First-principles data

layered perovskite strontium orthotitanate, substitutional silver impurity at the titanium site, 1/5 substitution
functional: r²SCAN+rVV10
net spin magnetisation per cell: 1 Bohr magnetons
max. atomic spin moment m_s: 0.386 Bohr magnetons

Rb2TaSCl5 (I4mm, No. 107), neutral chlorine vacancy (5-fold site), simulation box of 36 atoms
functional: r²SCAN0
remark: doubtful
net spin magnetisation per cell: 1 Bohr magnetons

rock-salt CaO (Fm-3m), Ge substituting for O, 3.7% Ge
functional: r²SCAN
net spin magnetisation per cell: 2 Bohr magnetons
max. atomic spin moment m_s: 0.850 Bohr magnetons

InGaSSe (C2/m), Pb substituting for Ga, 1 in 6
functional: rVV10
remark: doubtful: the moment doesn't fit the electron count, so bands are partly filled on this k-mesh
net spin magnetisation per cell: 0.844 Bohr magnetons
max. atomic spin moment m_s: 0.134 Bohr magnetons

4H-PbI2 (P63mc), Bi substituting for Pb, 12.5% Bi
functional: rev-vdW-DF2
remark: doubtful: the moment doesn't fit the electron count, so bands are partly filled on this k-mesh
net spin magnetisation per cell: 0.557 Bohr magnetons
max. atomic spin moment m_s: 0.168 Bohr magnetons

TiIr2Co3Al2 (P-4m2, No. 115), neutral cobalt vacancy (14-fold site), simulation box of 32 atoms
functional: r²SCAN
remark: doubtful
net spin magnetisation per cell: 16.97 Bohr magnetons

AgCrO3F (C2/m, No. 12), substitutional nitrogen impurity at the oxygen site (1-fold site), x_N = 8.33%
functional: mTASK
remark: doubtful
net spin magnetisation per cell: 1 Bohr magnetons
max. atomic spin moment m_s: 0.578 Bohr magnetons

Sc7NiI12 (R-3, No. 148), neutral iodine vacancy (site 1 of 2), simulation box of 40 atoms
functional: optPBE-vdW
remark: doubtful: the moment doesn't fit the electron count, so bands are partly filled on this k-mesh
net spin magnetisation per cell: 1.142 Bohr magnetons
max. atomic spin moment m_s: 0.477 Bohr magnetons